compound  system  functional  remark  result
amorphous In-Zn mixed oxide with a molar In-to-Zn ratio of 2:1  Zn atom (bonded to 4 O at 1.92 to 2.04 Å), pristine structure from quench run 7  HSE06 on r²SCAN geometries  such values missed their lab check; a learned potential made the glass  quadrupole coupling C_Q of ⁶⁷Zn 18.5 MHz
amorphous In-Zn mixed oxide with a molar In-to-Zn ratio of 1:3  Zn atom (bonded to 4 O; 2.43 Å from the defect) at an O vacancy holding two H (charge +2; as one H on metal and a hydroxyl; the missing O was bonded to 1 In and 3 Zn; nearest metals In at 1.9 Å, Zn at 2.2 Å, Zn at 2.2 Å, Zn at 2.3 Å and In at 3.3 Å)  HSE06 on r²SCAN geometries  such values missed their lab check; a learned potential made the glass  quadrupole coupling C_Q of ⁶⁷Zn -19.2 MHz
amorphous In-Zn mixed oxide with a molar In-to-Zn ratio of 1:5  Zn atom (bonded to 4 O; 3.50 Å from the defect) at interstitial H (charge +1; as a hydroxyl; nearest metals Zn at 2.4 Å, Zn at 2.4 Å, Zn at 2.5 Å, Zn at 2.6 Å and Zn at 2.7 Å)  r2SCAN  such values missed their lab check; a learned potential made the glass; includes a lasting rearrangement of the glass  quadrupole coupling C_Q of ⁶⁷Zn -7.1 MHz; field-gradient asymmetry η 0.71
amorphous In-Ga-Zn oxide (In:Ga:Zn = 2:1:3)  Zn atom (bonded to 4 O at 1.94 to 2.02 Å), defect-free, quenched sample 3  HSE06 on r²SCAN geometries  such values missed their lab check; a learned potential made the glass  quadrupole coupling C_Q of ⁶⁷Zn 21.4 MHz